Computed values

O vacancy containing two H atoms in an a-InGaZnO4 model cooled at 270 K/ps, averaged across sites by HSE06 (relaxed in HSE06) (remark: a learned potential made the glass; not checked against measurements; a larger cell would probably lower r2SCAN's barrier at some sites) => lowest single-hop barrier (charge 0, from two H on metals to H2) 1.69 eV